At the r²SCAN level, diffusion of the pair of substitutional Ru and a vacancy on Al sites along the Σ3 (111)[1-10] symmetric tilt grain boundary in CsCl-type IrAl (remark: not checked against measurements; not relaxed in its magnetic state) shows an energy change on moving the defect from bulk IrAl to the boundary (negative if energetically favourable) of 0.26 eV.